Task: estimate the LDA result for 4H-Ag (P63/mmc) (started as P63/mmc).
Answer: density of states within about 0.2 eV of the Fermi level 0.268 states/eV per atom and energy relative to the hcp structure -4.87 meV/atom

Q: What does revPBE give for PdInSi (No. 107)?
A: The density of states within about 0.2 eV of the Fermi level is 0.414 states/eV per atom.

Q: What does PBEsol give for SmCo2Al3 (P6/mmm) (+1% biaxial strain in the (0001) plane) (remark: doubtful)?
A: The density of states within about 0.2 eV of the Fermi level is 2.143 states/eV per atom and the spin polarisation near the Fermi level is 68.11 %.

Q: What does r2SCAN+rVV10 give for MoReTe4 (No. 187)?
A: The density of states within about 0.2 eV of the Fermi level is 0.322 states/eV per atom, the spin polarisation near the Fermi level is 76.83 % and the largest spin moment on one atom is 1.000 μB.

Task: estimate the PBEsol result for Co7Cu (C2/m) (-0.5% uniaxial strain along [001]).
Answer: density of states within about 0.2 eV of the Fermi level 1.085 states/eV per atom, spin polarisation near the Fermi level -71.79 %, largest spin moment on one atom 1.666 μB, energy relative to the unstrained cell 0.198 meV/atom and uniaxial stress, positive in tension -0.869 GPa

Task: estimate the vdW-DF-cx result for TiTaPt2Si4 (No. 10).
Answer: density of states within about 0.2 eV of the Fermi level 0.421 states/eV per atom

Q: What does r2SCAN give for Fe5Co3Pt2 (No. 123) (on the lattice of Fe5Co3Ni2)?
A: The density of states within about 0.2 eV of the Fermi level is 0.584 states/eV per atom, the spin polarisation near the Fermi level is -60.74 % and the largest spin moment on one atom is 2.904 μB.

Q: What does LDA give for NiCuSn2 (No. 58)?
A: The density of states within about 0.2 eV of the Fermi level is 0.436 states/eV per atom.